crystal, case, method, ρ(300 K) [micro-ohm cm], expt.
face-centered cubic aluminium, under uniaxial strain of -1% in the [110] direction, GGA-PBEsol, 2.3, unstrained Al (Fm-3m): resistivity 2.8 μΩ cm (bulk)